First-principles data

HSE predicts that intermetallic TiRhPtAl [I-4m2] has a formation energy of -1.22 eV/atom. HSE predicts that InAl3AsSb3 [Pm] has a formation energy of -0.31 eV/atom. r2SCAN+SOC gives CdZn3Se2Te2 [Pm] (remark: doubtful: it includes the strain energy of another functional's geometry) a formation energy of -0.66 eV/atom. MS-PBEl predicts that titanium vanadium indium carbide (TiVInC) [P-3m1] (remark: doubtful: it includes the strain energy of another functional's geometry) has a formation energy of -0.56 eV/atom.